DFT results

Crystal; Case; Functional; Remark; Result
the hcp Ru(0001) / 7 B atoms per nm² / hcp Ru(0001) junction; listed from the bottom up, close-packed rows parallel; DFT (r2SCAN); an idealized interface; "average net charge of the interlayer's boron atoms from Bader partitioning -0.09 e; nearest-neighbor B-Ru distance (shortest) 2.04 Å"
face-centred cubic Ir(111) / B / face-centred cubic Ir(111) stack with B at 3.5 × 10¹⁴ cm⁻²; layers listed bottom to top, parallel close-packed rows, the two electrodes aligned; DFT (r2SCAN); an idealized interface; "average net charge of the interlayer's boron atoms from Bader partitioning 0.30 e; nearest-neighbor B-Ir distance (shortest) 2.17 Å"
the CsCl-type RuAl(110) / 7.9 B atoms per nm² / CsCl-type RuAl(110) junction; listed from the bottom up, close-packed rows parallel; DFT (r2SCAN); an idealized interface; "average net charge of the interlayer's boron atoms from Bader partitioning -0.36 e; nearest-neighbor B-Al distance (shortest) 2.17 Å; nearest-neighbor B-Ru distance (shortest) 2.01 Å"